First-principles data

crystal & symmetry & case & functional & remark & result \\
\hline
slab of Pca2_1 Hf$_{0.5}$Zr$_{0.5}$O$_2$(001) in contact on both sides with the Si face of short-circuited CoSi$_2$(001) electrodes & - & 8 cation planes thick, ordered alloy, fluorite-type CoSi2 strained to fit the film, abrupt single-domain model, polarization counted from cubic fluorite, with 1/2 H added for each outermost cation at its top interface, at the bottom electrode & TASK on r²SCAN+rVV10 geometries & the same calculation in r2SCAN+rVV10 missed its lab check; the electrode is strained by up to 5.1%; includes any change in the interface's bonding & n-type SBH difference between polarization states (away from minus toward the electrode) -0.10 eV \\
24-formula-unit anatase TiO$_2$ cell containing 2 Ga_Ti and 1 oxygen vacancy (V_O) & - & lowest arrangement found, stress-free, space group Pm, the ideal anatase cell's axes a ≤ b, single domain at 0 K and fixed strain & r²SCAN+rVV10 with PBEsol's Born charges and ε∞ & this method missed its lab check & average static permittivity ⟨ε$_s$⟩ 40.2; static dielectric constant ε$_0$ in the a direction 43.8; static dielectric tensor component ε$_{bb}$ 52.1; ε$_c$(0) 24.7 \\
Ru(0001), with a full layer of H in fcc hollows & - & recoil ejection of Ru from the surface, kick along the outward normal to the Ru atom, which has 9 Ru-Ru and 3 Ru-H bonds to the surface and lies 1.04 Å below the highest atom, 1.01 nm² cell at 0 K, one trajectory after a recoil of 8.639 eV & r²SCAN molecular dynamics & - & normal kinetic energy of the Ru atom at 139.39 fs 0.76 eV; normal kinetic energy of the Ru atom at 185.59 fs 0.52 eV \\
the reaction MoO2(acac)2* + O* → MoO2(CH3C(O)CC(CH3)O)(acac)* + OH* on Mo(110) precovered with 4.6 O per nm² & - & 1.75 nm² cell, acac: acetylacetonate & harmonic transition-state theory on rev-vdW-DF2 & this method missed its lab check on clean surfaces' barriers; may be too fast, as any rise to the separated fragments isn't counted & log10 of the forward reaction rate per site in s⁻¹ at unit coverages and 200 °C 0.9; log10 of the forward reaction rate per site in s⁻¹ at unit coverages and 300 °C 3.0; log10 of the forward reaction rate per site in s⁻¹ at unit coverages and 400 °C 4.6 \\
isolated V atom adsorbed on the bare Ta termination of θ-TaN(0001) & - & - & transition-state theory on rev-vdW-DF2 & the same calculation in r2SCAN+rVV10 missed its lab check on barriers & Γ$_{hop}$ per path in the easiest direction at 25 °C 1.6e+10 s⁻¹; Γ$_{hop}$ per path in the easiest direction at 100 °C 4.1e+10 s⁻¹ \\
4H-SiC(11$\bar{2}$0)/SiO$_2$ interface structure & - & O atom (bonded to 3 Si at 1.75 to 1.85 Å; 4.2 Å from the defect's centre; 0.6 Å into the amorphous SiO2 from the interface) at an O vacancy (charge +2; 1.7 Å into the amorphous SiO2 from the interface) in a stack & HSE06 ΔSCF & atoms' shifts narrowly missed their lab check; one small model of the interface; a bond of the stack has broken & O 1s core-level shift with respect to the mean binding energy in the interior of a-SiO$_2$ without the defect 1.84 eV \\
diffusion of the pair of substitutional As and a vacancy on Si sites along the Σ11 (113)[1-10] symmetric tilt grain boundary in fluorite CoSi2 & - & - & RPBE & not checked against measurements; a lower path may exist & diffusion barrier along [1$\bar{1}$0] 1.85 eV; diffusion barrier along [33$\bar{2}$] 2.23 eV; migration barrier along the easiest direction, referenced to bulk 0.20 eV; migration barrier in the easiest direction minus the bulk's, plus the segregation energy -1.36 eV \\
defect complex of C_O and H near the interface of amorphous HfO$_2$ on amorphous In$_3$GaZn$_2$O$_8$ & - & 0.5 Å into the amorphous In3GaZn2O8 from interface 1 & HISS & one site in one model; a metastable level in HSE06; the glass itself may hold the carrier; the same calculation in HSE06 missed its lab check & thermodynamic charge-state transition energy (+2/+1) measured from the valence band top of amorphous In$_3$GaZn$_2$O$_8$ 2.59 eV; thermodynamic charge-state transition energy (+1/0) measured from the valence band top of amorphous In$_3$GaZn$_2$O$_8$ 2.89 eV; thermodynamic charge-state transition energy (0/-1) measured from the valence band top of amorphous In$_3$GaZn$_2$O$_8$ 2.61 eV \\
(101)-oriented alpha-cristobalite SiO$_2$ with 4.9 Q3 Si-OH surface sites per nm² & - & band of the rock of CH3 bonded to C (mixed with the rock of CH2 bonded to C and Ru; the higher in wavenumber of 2 such; one mode per cell) at the reacting site after the step O-H* + Ru(EtCp)(dmpd) → O-Ru(dmpd)* + EtCpH (dmpd = 2,4-dimethylpentadienyl), 1.6 nm² cell & DFT (PBEsol) & such values missed their lab check in r2SCAN+rVV10; the product may have lower forms & wave number (harmonic) 1038 cm-1 \\
single Ir adatom at an A step (with a square microfacet) of fcc Co(111) & - & - & r²SCAN+rVV10 & - & adsorption energy difference between the foot of the step and the terrace (step minus terrace, negative if the step is favored) -0.875 eV \\
a-InGaZnO (In:Ga:Zn = 1:4:1) & - & O atom (neighbours Ga at 1.86 Å (which has 4 O), Ga at 1.89 Å (3 O), Zn at 1.98 Å (4 O); 3.09 Å from the defect) at an O vacancy holding one H (charge 0; as H on metal; the missing O was bonded to 3 Ga; nearest metals Ga at 1.8 Å, Ga at 2.1 Å, Ga at 2.3 Å, Zn at 2.8 Å and Ga at 3.1 Å) & LAK on r²SCAN geometries & not checked against measurements; a learned potential made the glass; this form is never the stable one in HSE06 & ¹⁷O isotropic hfcc -97.0 MHz; ¹⁷O hyperfine coupling A$_{xx}$ (smallest-magnitude principal value) -88.0 MHz; ¹⁷O hyperfine principal value (intermediate in magnitude) -88.0 MHz; largest-magnitude principal value of the ¹⁷O hyperfine tensor -116 MHz \\
Mo$_2$N (dimolybdenum nitride) & I4$_1$/amd, no. 141 & osmium interstitial migration & RPBE on r²SCAN geometries & not checked against measurements; the host's order may not be its lowest; the perfect host can distort, which makes this less sure; a lower, disordered structure isn't counted & E$_m$ (3D) 1.13 eV; highest saddle-point energy along the Os diffusion path relative to bulk Os 6.91 eV \\
2H-molybdenum ditelluride & - & iron at an interstitial site & HSE06 hybrid DFT & a lower state may be missing; a charge may not be stable; a further charge may be stable; this method missed its lab check & highest stable charge state 2 e; lowest value of q among the stable charge states -2 e \\
near-interface interstitial O atom in the Al$_2$SiO$_5$-on-GaN(0001) stack & - & 3.1 Å into the amorphous Al2SiO5 from interface 2, the N face, (000-1), of GaN against Al2SiO5, bonded to 1 Al + 1 O at charge +1, bonded to 1 Al + 1 Si at charge -2 & TASK & one site in one model; includes a wider rearrangement of the stack; the defect moves or rebonds away from this site; the same calculation in HSE06 missed its lab check & (0/-2) charge transition level above the VBM of GaN 1.03 eV \\
a-InGaZnO (In:Ga:Zn = 1:2:1) & - & O atom (bonded to 2 In and 1 Zn at 2.04 to 2.15 Å), defect-free, quenched sample 5 & r2SCAN meta-GGA & such values missed their lab check; a learned potential made the glass & ¹⁷O QCC (C_Q) -2.76 MHz; asymmetry parameter η of the electric field gradient tensor 0.83 \\
bare (10$\bar{1}$0) face of AlN & - & F atom (bonded to B) of intact adsorbed BF3, coverage 1.08 per nm² & r²SCAN on r²SCAN+rVV10 geometries & at best metastable, as a reacted form is lower; a bond of the surface opens & Q$_{Bader}$ of F (ground state) -0.84 e; Bader atomic charge q(F) in the core-hole final state, hole charge counted -0.02 e; screening electrons gained by the adsorbate with the core hole (Bader count, which overstates charge transfer) 0.18 \\
c-boron arsenide & - & titanium replacing boron, net spin 1 μB at charge 0 and 2 μB at charge -1 & HSE06 hybrid DFT & - & configuration coordinate displacement ΔQ for the 0/-1 transition 0.57 amu^½ Å; largest shift in atomic position between the relaxed 0 and -1 charge states 0.02 Å \\
4H-SiC & P63mc & vanadium (V, which isn't a vacancy) on Si's site, 4H polytype, charge -1, spin 1, on the quasi-cubic site of Si, about C3v symmetry, nucleus: Si with 4 C at 1.84 to 1.90 Å, 3.09 Å from the atom with the most spin, mean of 6 alike & HSE06 hybrid DFT & the isotropic part lacks core polarization & Si-29 contact hyperfine constant -15.3 MHz; anisotropic HF interaction constant b for ²⁹Si (defined by A∥ = a + 2b) -0.93 MHz \\
t-hafnia & - & lithium replacing hafnium & r²SCAN with HSE06 band edges & not converged with the cell's size & E$_{ZPL}$ (electron capture, initial charge +2) 5.61 eV; lattice relaxation energy for electron capture by the +2 charge state 2.51 eV; PL FWHM (300 K, electron capture, initial charge +2) 1.01 eV \\
cleavage of hydrogen from surface-bound CH$_2$CH(CH$_2$)NH, with CH$_2$CH(CH$_2$)N and H both staying adsorbed, on NiAl(100) terminated by aluminum & - & - & r²SCAN+rVV10//rev-vdW-DF2 & not checked against measurements & energy change of the surface reaction, each species adsorbed on its own 0.40 eV \\
cubic SrTiO$_3$ (Pm-3m) containing 1.0×10²¹ cm⁻³ substitutional Nb on Ti sites (6.25% site fraction) & - & periodic array of neutral dopants, at the undoped r2SCAN lattice, no spin-orbit coupling & r2SCAN meta-GGA & the same calculation in HSE06 missed its lab check; forms that distort the whole host were lower & calculated band gap change of the undoped host at the same electron concentration in a jellium background 0.088 eV; Drude effective mass of the pure host with as many conduction electrons on a homogeneous positive background 0.740 m_e; unscreened plasma frequency of the undoped host with the same number of electrons in a jellium background 1.40 eV \\
H transfer to the surface (Si$_2$H$_6$* → SiH$_3$SiH$_2$* + H*) on the Si-terminated NbSi$_2$(10$\bar{1}$2) slab with a preadsorbed F layer of 16.3 atoms nm⁻² & - & 1.53 nm² cell & optB88-vdW//rev-vdW-DF2 & the same calculation in rev-vdW-DF2 missed its lab check on clean surfaces' barriers; the layer has a lower arrangement that the search missed; the surface itself rearranges; the layer rearranges into a higher form than its reference, and a lower one may exist; may include a further rebuilding of the surface & transition-state level on the energy profile, with the gas-phase reactant as zero 1.27 eV \\
Si$_{40}$C$_{44}$H$_{60}$ model of a-SiC:H at 42 at% H & - & reaction Si-CH3 + H2S → Si-SH + CH4 of one molecule with one Si-CH3 bond, at one 1.88 Å bond picked as typical, with the attacked Si bonded to 4 C, and the leaving C to 3 H and 1 Si at angles of 106°, 108° and 120° to the bond, in the product & r²SCAN+rVV10 & the glass is a bond-switching model & Si–S distance (attacked atom to the molecule's S) 2.18 Å \\
Ti(0001) + 3.4 I nm⁻² (terrace) & - & etch step *TiI3 + *I → TiI4(g) (the Ti is an adatom, and takes I from the terrace), 1.19 nm² cell & r²SCAN+rVV10 & not checked against measurements; a higher saddle may lie on the way; other bonds change too; r2SCAN+rVV10's magnetism here may be an artefact; the reference surface isn't in its lowest form & reverse activation energy from the adsorbed products 0.11 eV \\